DFT results

* 4H-SiC, fluorine-vacancy pair (F_C–V_Si), 4H, q = +1, S = 1, Si(h) and C(k) sites, approx. Cs point group: r²SCAN on HSE06 geometries N↑ − N↓ summed over all C atoms 1.91 electrons, N↑ − N↓ summed over all F atoms 0.00 electrons, N↑ − N↓ summed over all Si atoms 0.09 electrons